1. monoclinic La₂SiO₅ (010) grown on chalcopyrite AgInTe₂ (001): r²SCAN+rVV10 work of separation W_sep 0.708 J m⁻², shortest interfacial contact distance 2.08 angstrom, interface dipole Δ -0.940 eV
2. cubic RbBr (100) grown on monoclinic La₂SiO₅ (101̄): r²SCAN+rVV10 work of separation W_sep 0.446 J m⁻², shortest interfacial contact distance 2.68 angstrom, interface dipole Δ -0.693 eV
3. film of SiO₂ (101) (I4̄2d) on tetragonal SrAu₂O₄ (110): r²SCAN+rVV10 with HSE06 band edges barrier height for holes going from the film to the substrate -1.50 eV, barrier height for electrons going from the substrate to the film 3.20 eV
4. hexagonal AuSn (101̄0) on cubic NaBr (100), lattice match 2: r²SCAN+rVV10 with HSE06 band edges (remark: this method failed a lab check: a barrier's change between two metals on one substrate) electron barrier height 2.14 eV, hole barrier height 3.20 eV
5. amorphous Si0.9P0.1O2.05 on GaN: dielectric-dependent PBE0 (remark: a learned potential made the glass) calculated E_g,ins 9.72 eV
6. CdSrSbF in P4/nmm: an estimate of the branch point (r²SCAN+rVV10) charge neutrality level (CNL) measured from the top of the valence band -0.45 eV
7. Fm-3m CdF2(110) on P3221 SiO2(10-10): r²SCAN+rVV10 shortest interfacial contact distance 1.60 angstrom
8. Ge–GaAsSb (Sb content 25%) heterointerface grown on In₀.₂₅Ga₀.₇₅As(110): HSE06+SOC (remark: this method failed a lab check: barrier for electrons) barrier height for electrons going from the first layer to the second layer 0.142 eV
9. cubic Laves phase YRh₂ (100) on cubic ZnS (100), lattice match 2: r²SCAN+rVV10 with HSE06 band edges (remark: this method failed a lab check: a barrier's change between two metals on one substrate) electron barrier height 1.53 eV, hole barrier height 1.87 eV
10. face-centered cubic Ag (100) grown on cubic BAs (100), lattice match 4: r²SCAN+rVV10 shortest interfacial contact distance 2.43 angstrom
11. cubic ZrRu (100) on monoclinic HfO₂ (111̄): r²SCAN+rVV10 with HSE06 band edges (remark: this method failed a lab check: a barrier's change between two metals on one substrate) electron barrier height 1.26 eV, hole barrier height 4.41 eV
12. orthorhombic Ca₂SnO₄ (010) grown on hexagonal GaN (0001)A: r²SCAN+rVV10 work of separation W_sep 2.72 J m⁻², shortest interfacial contact distance 1.88 angstrom, interface dipole Δ -1.07 eV
13. monoclinic V₂O₅ (001) grown on SiC (111)B (F4̄3m): r²SCAN+rVV10 shortest interfacial contact distance 1.39 angstrom
14. Fm-3m CoSi2(110) on Fm-3m MgO(100): r²SCAN+rVV10 (remark: this method failed a lab check: work of separation) work of separation W_sep 0.691 J m⁻²
15. Fm-3m CaS(100) on I-42d CdSiAs2(110): r²SCAN+rVV10 work of separation W_sep 0.526 J m⁻², shortest interfacial contact distance 2.28 angstrom, interface dipole Δ -1.60 eV
16. MoSe2 on MoSSe: HSE06 with r²SCAN's spin-orbit shift calculated E_g(bottom layer) 1.94 eV, calculated E_g(top layer) 1.79 eV
17. zirconium oxide Zr₁₂O₁₃ in C2: DFT-r2SCAN ρ_calc 6.87 g/cm^3, cohesive energy per atom 7.19 eV/atom
18. P-3m1 CaO2H2(0001) on F-43m BN(100), fit 2: r²SCAN+rVV10 with HSE06 band edges barrier height for holes going from the film to the substrate -2.51 eV, barrier height for electrons going from the substrate to the film -2.16 eV
19. orthorhombic CaTiO₃ (001) grown on orthorhombic Sc₂Se₃ (001): r²SCAN+rVV10 work of separation W_sep 1.30 J m⁻², shortest interfacial contact distance 1.92 angstrom, interface dipole Δ -0.219 eV
20. Fm-3m BaO(100) on I4/mmm Ca4P2O(001): r²SCAN+rVV10 work of separation W_sep 0.867 J m⁻², shortest interfacial contact distance 2.30 angstrom, interface dipole Δ -1.84 eV
21. Pnnm RuP2(001) on Pna21 ZnSiN2(120): r²SCAN+rVV10 with HSE06 band edges barrier height for holes going from the film to the substrate 2.12 eV, barrier height for electrons going from the substrate to the film -1.72 eV
22. tetragonal TaO₂ (101) grown on rhombohedral Al₂O₃ (0001), lattice match 4: r²SCAN+rVV10 shortest interfacial contact distance 1.78 angstrom, interface dipole Δ 1.02 eV
23. AlGaN (Al content 62.5%)–AlGaN (Al content 75%) heterointerface grown on AlN(0001): HSE06+SOC (remark: this method failed a lab check: barrier for holes) barrier height for holes going from the first layer to the second layer 0.153 eV
24. F-43m BAs(110) on P-3m1 Mg3Sb2(10-11): r²SCAN+rVV10 with HSE06 band edges barrier height for holes going from the film to the substrate -0.340 eV, barrier height for electrons going from the substrate to the film 0.897 eV